{"formula": "silicon-I", "case": "substitutional Be impurity, charge -1, spin 1/2, about C3v symmetry, nucleus: Be with 4 Si at 2.20 to 2.37 Å, part of the defect, 2.37 Å from the atom with the most spin", "xc": "HSE06 hybrid DFT", "remark": "probably depends on the cell's size", "isotropic hyperfine coupling constant for ⁹Be [MHz]": -1.83, "axial hyperfine constant (A∥ − a_iso)/2 of the ⁹Be nucleus [MHz]": -1.78, "CQ(⁹Be) [MHz]": 0.83, "electric field gradient asymmetry parameter": 0.00, "atomic spin population (Voronoi partitioning) [electrons]": 0.125, "l = 0 projected spin population in the atom's PAW sphere [electrons]": 0.002}
{"formula": "low quartz (silica)", "case": "Be at the Si position, charge -1, spin 1/2, about C1 symmetry, nucleus: Be with 4 O at 1.55 to 1.65 Å, part of the defect, 1.65 Å from the atom with the most spin", "xc": "HSE06 hybrid DFT", "isotropic hyperfine coupling constant for ⁹Be [MHz]": 3.99, "axial hyperfine constant (A∥ − a_iso)/2 of the ⁹Be nucleus [MHz]": 0.98, "CQ(⁹Be) [MHz]": 0.89, "electric field gradient asymmetry parameter": 0.76, "atomic spin population (Voronoi partitioning) [electrons]": -0.011, "l = 0 projected spin population in the atom's PAW sphere [electrons]": -0.003}